Simulation summary

* monoclinic YNbO$_4$ (P2$_1$): DFT (r2SCAN) hole conductivity effective mass (directional harmonic mean) 1.781 m_0, Voigt–Reuss–Hill shear modulus 78.03 GPa, Hill-averaged Young's modulus 197.9 GPa, ν (Hill average) 0.268, longitudinal acoustic velocity (polycrystalline average) 6.589 km s⁻¹
* orthorhombic In$_4$GaNAs$_4$ (Imm2): MACE-MPA-0+D3(BJ) (machine-learned potential) mean atomic volume 24.4 Å3/atom
* RuGe (Pm-3m), neutral Ru vacancy, 32-atom cell, Ru-rich: DFT (LDA) (remark: doubtful: it includes the strain energy of another functional's geometry) defect formation enthalpy ΔH$_f$ 1.46 eV
* Zr2Mo2S7Br (P3m1), middle pair: MACE-MPA-0 (machine-learned potential) (remark: doubtful: it includes the strain energy of another functional's geometry) E$_{int}$ of the pair (< 0 for attraction) 1.018 eV
* monoclinic ordered PtSSe$_{0.5}$Te$_{0.5}$ (Cm), (010)-oriented surface, 3.8-Å-thick slab: DFT (LDA) average nearest-neighbor distance 2.259 Å, z$_{max}$ − z$_{min}$ of the slab's atomic positions 2.960 Å, smallest interatomic separation 2.206 Å
* trigonal InGaAlP$_3$ (P3m1), (11$\bar{2}$0)-oriented surface, 7.9-Å-thick slab: DFT-PBE (remark: doubtful: it includes the strain energy of another functional's geometry) γ$_{surf}$ 0.70 J m-2
* monoclinic TaSnSe$_4$ (P2/m): vdW-DF-C09 mean atomic volume 24.6 Å3/atom
* gamma-TiCu (P4/nmm), (101) surface, 8.3 Å film: DFT (r2SCAN) γ$_{surf}$ 2.41 J m-2
* hexagonal MgMn$_6$SnGe$_5$ (P$\bar{6}$m2): PET-OMat-S (machine-learned potential) mean atomic volume 14.8 Å3/atom
* hexagonal TaSe$_2$ (P6$_3$/mmc), two-dimensional structure, 1 monolayer: DFT (LDA) N(E) within ~0.2 eV of E$_F$ 0.788 states/eV per atom
* 2H-LiNbS$_2$: DFT-PBE E$_f$ -1.35 eV/atom
* InGa3Se4 (Cm): rev-vdW-DF2 hole conductivity effective mass (directional harmonic mean) 0.142 m_0
* hexagonal ScAl$_3$C$_3$ (P6$_3$/mmc), Sn replacing Al (4-fold site), 1 of 18 replaced: PET-OMat-S (machine-learned potential) substitution energy 2.59 eV
* TaZrN, (100) film, about 8 Å thick, with Al for the outermost Zr: DFT-PBEsol N(E) within ~0.2 eV of E$_F$ 0.505 states/eV per atom
* rhombohedral ordered Cd$_{0.5}$Hg$_{0.5}$S (R3m): DFT (r2SCAN) a-axis length 4.182 Å, lattice constant c 20.44 Å
* monoclinic K$_2$BiSbTe$_4$ (C2/m), (010)-oriented surface, 11.2-Å-thick slab: DFT-PBE E$_{vac}$ − E$_{CBM}$ 3.18 eV